Simulation summary

Crystal & Space group & observed & Method & Result \\
\hline
CsInTe$_{2}$ & I$\bar{4}$m2, no. 119 & - & r²SCAN & density 5.13 g/cm³; energy above competing phases 53 meV/atom; cohesive energy 2.79 eV/atom \\
Al$_{2}$TeSe$_{4}$ & I4/m, no. 87 & - & r2SCAN+rVV10 & density 4.56 g/cm³; energy above competing phases -5 meV/atom; cohesive energy 3.69 eV/atom \\
NaZn4SbTe3 & P63mc & - & r²SCAN & density 5.36 g/cm³; energy above competing phases 42 meV/atom; cohesive energy 2.29 eV/atom \\
CsTlRe$_{2}$O$_{8}$ & R$\bar{3}$, no. 148 & - & r2SCAN+rVV10 & density 5.98 g/cm³; energy above competing phases 47 meV/atom; cohesive energy 5.31 eV/atom \\
Zn4AlPS4 & Imm2 & - & r²SCAN & density 3.77 g/cm³; energy above competing phases 1 meV/atom; cohesive energy 3.40 eV/atom \\
KSnSb & P6$_{3}$mc, no. 186 & - & r2SCAN+rVV10 & density 4.31 g/cm³; energy above competing phases -38 meV/atom; cohesive energy 2.82 eV/atom \\
CoZrTa3Se4 & Pbam & - & r²SCAN & density 7.80 g/cm³; energy above competing phases 89 meV/atom; cohesive energy 5.76 eV/atom; states at Fermi level 0.24 per eV per atom \\
Zn$_{2}$(BO$_{3}$)(OH) & P2$_{1}$, no. 4 & - & r2SCAN+rVV10 & density 3.83 g/cm³; energy above competing phases 29 meV/atom; cohesive energy 4.78 eV/atom \\
K2AgIn3Se6 & C2/c & - & r2SCAN+rVV10 & density 4.65 g/cm³; energy above competing phases -2 meV/atom; cohesive energy 3.34 eV/atom \\
Rb$_{2}$CaSiO$_{4}$ & I$\bar{4}$, no. 82 & - & DFT-LDA & density 3.76 g/cm³ \\
Co$_{3}$Ge$_{2}$Si & P6/mmm, no. 191 & - & r2SCAN+rVV10 & density 7.44 g/cm³; energy above competing phases 144 meV/atom; cohesive energy 4.76 eV/atom; states at Fermi level 0.33 per eV per atom \\
potassium aluminum molybdate & P$\bar{3}$m1, no. 164 & density 3.42 g/cm³ (directly measured density) & r²SCAN & density 3.42 g/cm³; energy above competing phases -15 meV/atom; cohesive energy 5.64 eV/atom \\
ordered Ga$_{0.125}$Al$_{0.875}$ & Fm$\bar{3}$m, no. 225 & - & r²SCAN & density 3.35 g/cm³; energy above competing phases 35 meV/atom; cohesive energy 3.47 eV/atom; states at Fermi level 0.37 per eV per atom \\
NbSeS$_{2}$ & P2$_{1}$/m, no. 11 & - & r2SCAN+rVV10 & density 5.11 g/cm³; cohesive energy 4.80 eV/atom; states at Fermi level 0.297 per eV per atom \\
PdCu$_{2}$H$_{2}$ & I$\bar{4}$m2, no. 119 & - & r²SCAN & density 8.50 g/cm³; energy above competing phases 133 meV/atom; cohesive energy 3.25 eV/atom; states at Fermi level 0.23 per eV per atom \\
Li$_{2}$MgSi & F$\bar{4}$3m, no. 216 & - & r²SCAN & density 1.72 g/cm³; cohesive energy 2.65 eV/atom \\